Calculated properties

PBEsol ΔSCF on HSE06+D3(BJ) geometries gives a W atom (bonded to 5 Se at 2.50 to 2.52 Å; 2.6 Å from the defect's centre; 3.1 Å into the monolayer WSe2 from the other interface) at a Se vacancy (charge -1; spin moment 1 μB; 1.6 Å into the monolayer WSe2 from the interface) in a stack of amorphous HfO2 on monolayer WSe2 (remark: atoms' shifts narrowly missed their lab check; one small model of the interface) an initial-state component of the W 4f CLS vs. the same atom in the defect-free cell of -0.61 eV and a final-state relaxation contribution to the W 4f BE shift vs. the same atom with no defect of -0.04 eV.
GGA-PBEsol gives B grain boundary diffusion along the Σ9 (221)[1-10] symmetric tilt boundary in fcc Rh (remark: the same calculation in r2SCAN missed its lab check) a solute segregation energy from the preferred site in bulk rhodium (negative for binding) of -1.26 eV.
r²SCAN gives In on Hf's site next to interstitial H in monoclinic HfO2 (P21/c) (net spin 1 μB at charge -1 and 0 μB at charge -2, in a metastable form at charge -1) (remark: one charge is never the lowest (negative U); the pair isn't bound at some charges; the host also self-traps holes; such energies were too low in their lab check) a vertical PL energy, valence band hole captured by the defect at q = -2 of 0.68 eV and a vertical hole photoionization energy of the defect in charge state -1 of 4.25 eV.
r²SCAN gives a Zn atom (neighbours O at 1.83 and 2.01 Å; H at 1.54 Å; nearest metal Ga at 3.03 Å; 1.54 Å from the defect) at an O vacancy holding one H (charge +1; as H on metal; the missing O was bonded to 1 Ga and 3 Zn; nearest metals Zn at 2.0 Å, Zn at 2.0 Å, Ga at 2.1 Å, Zn at 2.1 Å and Ga at 3.2 Å) in amorphous Ga-Zn oxide (Ga:Zn = 1:1) (remark: such values missed their lab check; a learned potential made the glass) a ⁶⁷Zn quadrupole coupling C_Q (eQV_zz/h) of 50.3 MHz and an electric field gradient asymmetry parameter of 0.78.
rev-vdW-DF2//r2SCAN+rVV10 gives the reaction Si2H6(g) → Si2H5* + H* (dissociative adsorption; Si2H5 goes to the Ge atom and H to the Si atom) at the two atoms of one dimer (bare Si and bare Ge) on clean 2×1 surface of pseudomorphic Si<sub>0.5</sub>Ge<sub>0.5</sub>(001) with the Si in-plane lattice parameter (in-plane strain −2.0%) (2.36 nm² slab cell) (remark: not checked against measurements; one random arrangement of the alloy) an E<sub>ads</sub> before reaction (negative = bound) of -0.56 eV and a reaction energy ΔE, separated reactants → product of -1.81 eV.
LAK on r2SCAN geometries gives an O atom (bonded to 2 In and 2 Zn; 2.70 Å from the defect) at an O vacancy holding two H (charge 0; as two H on metals; the missing O was bonded to 4 In; nearest metals In at 2.2 Å, In at 2.3 Å, In at 2.4 Å, In at 2.8 Å and Zn at 3.0 Å) in a-InGaZnO (In:Ga:Zn = 2:1:3) (remark: such values missed their lab check; a learned potential made the glass; the sign means little, as η is near 1) a ¹⁷O quadrupole coupling constant (C_Q) of -3.21 MHz.
RPBE gives diffusion of the pair of substitutional Zn and a vacancy on Al sites in bulk CsCl-type IrAl (remark: not checked against measurements) a barrier to migration of 2.28 eV.
r²SCAN gives layered hexagonal (held flat) Al0.75Sc0.25N with Hf on 2.08% of the cation sites and C on 2.08% of the anion sites (stress-free, one quasi-random Al35Sc12HfCN47 cell) (remark: not checked against measurements) an energy relative to the wurtzite phase of 114.2 meV per formula unit.
r²SCAN predicts that the O-P pair (interstitial O and P on Ru's site) in Ru (P63/mmc) (96-site supercell, 1.67 Å apart, sharing no host neighbours, O beside 4 Ru) (remark: not checked against measurements) has a binding energy (positive for attraction) of 1.307 eV.
HSE06 gives a silver dopant on an aluminum site in w-AlN (M<sub>tot</sub> = 1 μ_B at q = -1, M<sub>tot</sub> = 0 μ_B at q = -2) (remark: the carrier changes its orbital on the way; such barriers missed their lab check, and real ones can be far lower) a Marcus-theory energy barrier to electron capture, initial charge -1 of 2.44 eV and a non-radiative hole-capture barrier by Marcus theory, starting from charge state -2 of 1.25 eV.
HSE06//r2SCAN+rVV10 gives initially clean monoclinic WO<sub>3</sub>(001) with 2.8 × 10¹⁴ O atoms per cm² replaced, each by 2 F atoms (lateral cell area of 1.08 nm²) a shift of the vacuum level from the unmodified surface, relative to the potential deep in the slab of 0.99 eV.
binary-encounter-Bethe (BEB) theory on G0W0 levels//ωB97X-D3(BJ) gives gaseous BiMe3 (name: trimethylbismuth) (remark: not checked against measurements) an electron energy E<sub>max</sub> at peak ionization cross section of 63 eV.